{"formula": "Sc3Be on amorphous SiO2", "xc": "r²SCAN", "remark": "a learned potential made the glass; the effective work function missed its lab check", "unrelaxed work of separation [J m⁻²]": 3.711}
{"formula": "B0.946Ga0.054N", "sg": "P6_3/mmc", "case": "chemically disordered alloy", "xc": "HSE06", "remark": "The cell didn't keep the structure that is given, since its layers have bonded to each other (one Ga-N contact between them has closed from 3.33 to 2.06 Å), so its values are those of a distorted form", "calculated electronic band gap Eg with SOC included [eV]": 5.31}
{"formula": "K3Tb2BiTe6", "sg": "C2/m", "xc": "r2SCAN+rVV10", "remark": "4f levels left out", "calculated electronic band gap Eg with SOC included [eV]": 1.55, "calculated lowest direct bandgap including spin-orbit interaction [eV]": 1.59}
{"formula": "triclinic SnAu2BaSe3S", "sg": "P1", "xc": "HSE06 + spin-orbit coupling", "S_undoped(600 K) [μV K⁻¹]": -19}
{"formula": "Ba6Au2Zn", "sg": "Fmmm", "case": "197Au Mössbauer spectrum", "xc": "r2SCAN+rVV10", "gold quadrupole splitting Δ [mm/s]": 0.56, "Au-site Vzz [×10²¹ V/m²]": 5.29, "η of the EFG at Au": 0.11}
{"formula": "hexagonal Pt8LaBaB2", "sg": "P6/mmm", "xc": "r²SCAN", "B-site Vzz [×10²¹ V/m²]": -0.27, "magnitude of CQ(B) [MHz]": 0.263, "maximum boron nuclear quadrupole resonance (NQR) frequency [MHz]": 0.132}
{"formula": "orthorhombic La3GeP", "sg": "Pmmn", "xc": "r²SCAN", "Weiss temperature [K]": 146}
{"formula": "monoclinic Au2RhLa6C", "sg": "P2_1/c", "case": "Mössbauer signal from 197Au nuclei", "xc": "r²SCAN", "gold quadrupole splitting Δ [mm/s]": -1.69, "Au-site Vzz [×10²¹ V/m²]": -14.5, "η of the EFG at Au": 0.80}
{"formula": "trigonal AlInAg2O4", "sg": "P-3m1", "xc": "r2SCAN + spin-orbit coupling", "remark": "The undoped crystal's own electrons and holes change the coefficient by 10 μV/K or more up to 10¹⁸ per cm³ at 900 K, and the second set's often at heavier doping and lower temperature too. Those values hang on the gap, and on giving electrons and holes the same relaxation time. r2SCAN usually makes a gap too narrow. HSE06 gives these bands a gap of 2.03 eV", "Seebeck tensor component Saa at 600 K without doping [μV K⁻¹]": -420, "undoped thermopower at 600 K with ∇T along c [μV K⁻¹]": -786}
{"formula": "wurtzite BeO", "case": "Li-Li pair (Li_Be–Li_Be)", "xc": "HSE06", "trap level Et − Ev (0/−) [eV]": 0.94, "trap depth Ec − Et (0/−) [eV]": 8.63}
{"formula": "rhombohedral TaHgS2", "sg": "R-3m", "xc": "r2SCAN+rVV10", "Hg-site Vzz [×10²¹ V/m²]": 7.68, "η of the EFG at Hg": 0.00, "magnitude of CQ(Hg) [MHz]": 71.9, "maximum mercury nuclear quadrupole resonance (NQR) frequency [MHz]": 35.9}
{"formula": "Pb2CrO5", "sg": "C2/m", "xc": "r²SCAN", "conduction-band polaron mass [mₑ]": 6.3}
{"formula": "Co2P5O16", "sg": "P2/c", "xc": "r2SCAN+U shifted to the HSE06 gap", "α_dir(589 nm) [per μm]": 14}
{"formula": "monoclinic AuAg2", "sg": "C2/m", "case": "Mössbauer signal from 197Au nuclei", "xc": "r²SCAN", "gold quadrupole splitting Δ [mm/s]": 0.66, "Au-site Vzz [×10²¹ V/m²]": 5.61, "η of the EFG at Au": 0.85}
{"formula": "NiPt3", "sg": "P-6m2", "xc": "r²SCAN", "E_hull [meV/atom]": 80, "DOS at EF [per eV per atom]": 0.88, "Sommerfeld parameter γ from the bare DOS at EF [mJ/(mol K²)]": 8.28, "formation energy per atom including spin-orbit coupling [eV/atom]": -0.012}
{"formula": "orthorhombic BiMgBa2Sb", "sg": "Cmc2_1", "case": "Bi-on-Sb antisite, defect formation energy minimized over growth conditions", "xc": "r2SCAN+rVV10 with HSE06 band edges", "formation energy with the Fermi level at midgap [eV]": -0.01}